Calculated properties

With rev-vdW-DF2, we obtain for Nb2VWAl2 in C2/m (remark: doubtful: it includes the strain energy of another functional's geometry) an energy of mixing from NbVAl and NbWAl in the Imma structure of -12.07 meV/atom.